{"compound": "chalcopyrite BeSnAs₂", "method": "r²SCAN", "lowest optical phonon at the zone centre (negative if imaginary) [cm⁻¹]": 83.80, "mean lattice thermal conductivity at 300 K [W/(m K)]": 24.61, "lattice thermal conductivity across the c axis at 300 K [W/(m K)]": 24.90, "lattice thermal conductivity along the c axis at 300 K [W/(m K)]": 24.02, "mean lattice thermal conductivity at 300 K with a single isotope of each element [W/(m K)]": 26.29}
{"compound": "CaGe₃S₄", "space_group": "Pm, No. 6", "method": "BEEF-vdW", "mean electron effective mass [m_e]": 0.82}